When the (100) surface of Fe3Co in Pmma (4.0 Å film) is calculated with PBEsol, the γ_surf is 2.75 J m-2.

We ran r²SCAN on WC-type niobium mononitride(11-20) in P-6m2 (4.4 Å thick film) (remark: doubtful: it includes the strain energy of another functional's geometry) and found that its γ_surf is 3.20 J m-2.

When AuLi3S2(010) in Ibam (11.2 Å thick film) is calculated with PBE (remark: doubtful: it includes the strain energy of another functional's geometry), the γ_surf is 0.49 J m-2.

When hexagonal cadmium telluride(10-10) (15.9 Å thick film) is calculated with PBEsol, the γ_surf is 0.24 J m-2.

We ran PW91 on WTaO4(010) in Cmmm (14.2 Å thick film) (remark: doubtful: it includes the strain energy of another functional's geometry) and found that its γ_surf is 1.22 J m-2.

When the (110) surface of GeSiO4 in C2221 (14.9 Å film) is calculated with rSCAN (remark: doubtful: it includes the strain energy of another functional's geometry), the γ_surf is 1.13 J m-2.

We ran PBEsol on the (100) surface of CoNi2Si6 in I4/mmm (3.8 Å film) (remark: doubtful: it includes the strain energy of another functional's geometry) and found that its γ_surf is 1.73 J m-2.

When MnP-type nickel monosilicide(001) in Pnma (11.2 Å thick film) is calculated with r²SCAN (remark: doubtful: it includes the strain energy of another functional's geometry), the γ_surf is 1.99 J m-2.

We ran PBE+D3(BJ) on the (100) surface of In2Ga3P5 in Imm2 (4.0 Å film) (remark: doubtful: it includes the strain energy of another functional's geometry) and found that its γ_surf is 0.74 J m-2.

When SnGeO4(100) in Cmmm (6.5 Å thick film) is calculated with PET-MAD-S 1.6+D3(BJ) (machine-learned potential), the γ_surf is 1.31 J m-2.

When ε-iron monosilicide(001) (6.7 Å thick film) is calculated with PBE (remark: doubtful), the γ_surf is 2.41 J m-2.

When the (100) surface of SrZrO3 in Pnma (5.9 Å film) is calculated with MACE-MPA-0 (machine-learned potential), the γ_surf is 0.93 J m-2.

We ran PBEsol on AlInSc3N5(110) in I4mm (4.4 Å thick film) and found that its γ_surf is 1.12 J m-2.

When GaInNAs(11-20) in P3m1 (7.1 Å thick film) is calculated with PBE (remark: doubtful: it includes the strain energy of another functional's geometry), the γ_surf is -0.29 J m-2.

We ran PET-OMAD-S (machine-learned potential) on the (010) surface of AuCuIn8 in C222 (6.1 Å film) and found that its γ_surf is 0.47 J m-2.

When CuScS2(11-20) in P3m1 (7.5 Å thick film) is calculated with SevenNet-0+D3(BJ) (machine-learned potential), the γ_surf is 0.99 J m-2.

When AlIn2P2As(11-20) in P3m1 (4.1 Å thick film) is calculated with PET-OMAD-S+D3(BJ) (machine-learned potential), the γ_surf is 0.81 J m-2.

When Ru3Re(0001) in P63/mmc (8.7 Å thick film) is calculated with r²SCAN (remark: doubtful: it includes the strain energy of another functional's geometry), the γ_surf is 2.91 J m-2.

When the (110) surface of coloradoite (mercuric telluride) (11.8 Å thick film) is calculated with PBEsol (remark: doubtful: it includes the strain energy of another functional's geometry), the γ_surf is 0.19 J m-2.

We ran RPBE on Pt2GeSi(010) in P21/m (7.4 Å thick film) (remark: doubtful: it includes the strain energy of another functional's geometry) and found that its γ_surf is 1.19 J m-2.

We ran PET-MAD-S 1.6+D3(BJ) (machine-learned potential) on TiRbCsF6(11-20) in P3m1 (9.1 Å thick film) and found that its γ_surf is 0.46 J m-2.

We ran PET-OMAD-S (machine-learned potential) on the (010) surface of Pb4SSeTe2 in C2/m (6.6 Å film) and found that its γ_surf is 0.55 J m-2.

When M'-type yttrium tantalate(010) (5.5 Å thick film) is calculated with PBE, the γ_surf is 0.53 J m-2.

We ran PBE on the (010) surface of HfTiSi4 in Amm2 (7.2 Å film) and found that its γ_surf is 1.92 J m-2.

We ran r²SCAN on the (0001) surface of praseodymium sesquioxide (Pr2O3) in P-3m1 (5.9 Å thick film) (remark: doubtful) and found that its γ_surf is 0.78 J m-2.

When NiRu3(110) in Cmc21 (9.0 Å thick film) is calculated with PBE, the γ_surf is 2.99 J m-2.

We ran PBE on ZrCdN2(10-10) in R-3m (3.8 Å thick film) (remark: doubtful: it includes the strain energy of another functional's geometry) and found that its γ_surf is 1.24 J m-2.

When CoFe2Mn(110) in P4mm (8.0 Å thick film) is calculated with r²SCAN (remark: doubtful: it includes the strain energy of another functional's geometry), the γ_surf is 2.24 J m-2.

We ran PBE on In4CuAg(100) in I422 (10.3 Å thick film) and found that its γ_surf is 0.55 J m-2.

We ran revTPSS on the (010) surface of In2GaPAs2 in Cm (6.2 Å film) (remark: doubtful: it includes the strain energy of another functional's geometry) and found that its γ_surf is 0.57 J m-2.

When β-tin(IV) nitride(0001) (3.4 Å thick film) is calculated with PBE (remark: doubtful: it includes the strain energy of another functional's geometry), the γ_surf is 0.92 J m-2.

When 2H-aluminum nitride(10-10) (10.8 Å thick film) is calculated with MEAM (force field), the γ_surf is 1.61 J m-2.